Calculated properties

| formula | system | method | remark | initial-state Mo 3d binding-energy shift with respect to the Mo_In defect with charge +3 [eV] |
|---|---|---|---|---|
| c-diindium trioxide | Mo_In-Oᵢ pair, charge +1, on the In site with 6 O at 2.13 to 2.23 Å, atom: Mo with 7 O at 1.80 to 2.41 Å, part of the defect | r2SCAN ΔSCF | such values missed their lab check, which had only other elements | -0.79 |